compound; symmetry; case; functional; remark; ²⁵Mg isotropic hyperfine coupling constant [MHz]; anisotropic ²⁵Mg hyperfine coupling constant b (A∥ = a + 2b) [MHz]
MgO; Fm-3m; Li on Mg's site next to a vacancy of Mg, charge -1, spin 1, about C2v symmetry, nucleus: Mg with 6 O at 2.03 to 2.15 Å, 2.1 Å from the atom with the most spin, mean of 2 alike; r²SCAN on HSE06 geometries; the isotropic part lacks core polarization; 1.20; -0.10